We ran HSE06, on r2SCAN's cells on Rb2CN2 (C2/m) and found that its dE_g/dP (HSE06) is 169 meV per GPa and its HSE06 band gap volume deformation potential is -4.94 eV. When RbInTe2 (#140) is calculated with r2SCAN+rVV10, the −ΔE_rxn for O2 uptake is 4.54 eV per molecule and the first-step gravimetric O2 capacity is 5.3 %. When Ruddlesden–Popper Sr3V2O7 (#139) is calculated with PBEsol+DMFT at 600 K, paramagnetic, the DFT+DMFT mass enhancement factor is 1.90, the γ per formula unit (DMFT) is 34.0 mJ/(mol K²), the maximum instantaneous local moment along a single axis (DMFT) is 1.58 μB, the largest screened local moment along one axis from paramagnetic DMFT is 0.60 μB and the Eg (DMFT, paramagnetic) is 0.0 eV. We ran r2SCAN meta-GGA on K12Au5Bi (#71) and found that its calculated density is 3.86 g/cm³, its energy relative to competing phases is 32 meV/atom, its E_coh is 1.93 eV atom⁻¹ and its Fermi-level density of states is 0.37 per eV per atom.